r²SCAN run on GaAl3N2As2 (Pm), Zn_Al (site 1 of 3), 1 in 12 finished: cell parameter a = 5.782 Å, b lattice parameter = 3.506 Å, lattice constant c = 6.241 Å, ⟨dNN⟩ (dopant site, 2-fold coordination) = 2.176 Å, relative change in volume per atom = 0.120 %